DFT results

HSE06 run on AlCrO3 (space group C2/c, monoclinic) finished: calculated bandgap = 4.74 eV
a learned potential (on structures that it relaxed and DFT didn't) run on scheelite-type YVO4 (space group I4_1/a, tetragonal), ion: O, by: vacancy, directions: 3 finished: O vacancy migration barrier for 3D diffusion (machine-learning potential) = 1.15 eV
r2SCAN+rVV10 run on Pt2CuAl(213) slab (space group I4/mmm, tetragonal) finished: work function Φ = 4.92 eV
r2SCAN run on Ag4MoTeO8 (space group F-43m, cubic) finished: V/N = 14.5 A^3/atom
r2SCAN run on CsPt5InTe2 (space group P4/mmm, tetragonal) finished: shear modulus G = 25 GPa, modulus of elasticity = 65 GPa
r2SCAN run on Na2Al2O(BO3)2 (space group P-31c, trigonal) finished: D_calc = 2.53 g/cc, decomposition energy ΔEd (compound minus competing phases) = 11 meV per atom, E_coh = 5.97 eV/atom; vs lab value: density = 2.532 g/cm³ (trigonal, powder, calculated from X-ray cell, X-ray Rietveld refinement)
HSE06+D3 run on SrI2 (space group P-3m1, trigonal) finished: total magnetic moment per atom = 0.00 Bohr magnetons per atom
r2SCAN run on LaAlI6 (space group P-1), (-111) surface finished: surface energy σ = 0.06 J m⁻²